Within HSE06 ΔSCF on r2SCAN+rVV10 geometries, a surface Ti atom (bonded to 4 O, and to 2 F of the adsorbate; 1.2 Å below the adsorbate-free surface's top heavy atom; Ti-O 1.82 to 2.00 Å, Ti-adsorbate F 1.87 to 2.13 Å) beside reacted MoF6 (split into F4MoO (with O from the slab, on O and Ti) and 2 × F (on Ti)) on pristine rutile TiO2(110) (adsorbed at a surface density of 0.87 × 10¹⁴ per cm²) (remark: its lab check passed, but had no case like this; other products may be lower; less sure, as electrons probably drifted into a level that the hole pulls down; less sure for a transition metal in a compound) is found to have a Ti 2p3/2 BE shift from the substrate signal of 0.57 eV.

Within PBEsol ΔSCF on r2SCAN+rVV10 geometries, a surface Ti atom (bonded to 5 N, and to N of the adsorbate; level with the adsorbate-free surface's top heavy atom) beside the adsorbed product of the step SiH3(NSi2H6) → SiH3* + NSi2H6* on clean (100)-oriented TiN surface (adsorbed at a surface density of 0.86 × 10¹⁴ per cm²) (remark: its lab check passed, but had no case like this; the program warned about the relaxation's electronic state; the product may have lower forms) is found to have a Ti 2p3/2 BE shift from the substrate signal of 0.12 eV.